DFT results

When the (001) surface of CrIrCo2 in Cmcm (6.0 Å film) is calculated with PBEsol (remark: doubtful), the total magnetic moment per atom is 0.28 μB/atom.

When MnFeSi(10-10) surface in P-62m (thickness t = 10.9 Å) is calculated with HSEsol, the total magnetic moment per atom is 1.84 μB/atom.

We ran HSE06 on CeNiBi in F-43m and found that its total magnetic moment per atom is 0.33 μB/atom.

We ran r²SCAN on Fe3Pt(0001) surface in R-3m (thickness t = 5.2 Å) and found that its total magnetic moment per atom is 2.31 μB/atom.

We ran PBEsol on La2O3-type U2N3(0001) surface (thickness t = 17.0 Å) and found that its total magnetic moment per atom is 0.60 μB/atom.

When CoNi4 in C2/m is calculated with PBEsol, the total magnetic moment per atom is 0.83 μB/atom.

We ran PBEsol on Co3PtNi3(0001) surface in P6_3/m (thickness t = 6.1 Å) and found that its total magnetic moment per atom is 1.14 μB/atom.

We ran PBEsol on Zr5Sc3Fe2Co6 in C2 (remark: doubtful: it relaxed to a cell whose proportions differ from the given one's by over 8%) and found that its total magnetic moment per atom is 0.20 μB/atom.

We ran r²SCAN on a thin film exposing the (100) face of LaCoNiP2 (roughly 8 Å in thickness, outermost La sites occupied by Gd) and found that its total magnetic moment per atom is 0.85 μB/atom.

We ran r²SCAN on Ba2CuGe2O7(100) surface in P-42_1m (thickness t = 12.7 Å) (remark: doubtful: two programs disagree under PBEsol) and found that its total magnetic moment per atom is 0.08 μB/atom.

We ran PBEsol on CrAl2(001) surface in I4_1/amd (thickness t = 17.3 Å) and found that its total magnetic moment per atom is 0.76 μB/atom.

We ran AM05 on MnPd2Al4 in C2/m and found that its total magnetic moment per atom is 0.36 μB/atom.

When PtFe5 in P-1 is calculated with HSE12s (remark: doubtful: the cell isn't fully relaxed), the total magnetic moment per atom is 2.77 μB/atom.

When LuMnRuSi2 in I-4m2 is calculated with r²SCAN, the total magnetic moment per atom is 0.56 μB/atom.

We ran PBEsol on the (001) surface of Mn5Fe2 in C2/c (12.5 Å film) (remark: doubtful) and found that its total magnetic moment per atom is 0.14 μB/atom.

When the (100) surface of Mn4GaAl5 in C2/m (5.9 Å film) is calculated with PBEsol, the total magnetic moment per atom is 0.92 μB/atom.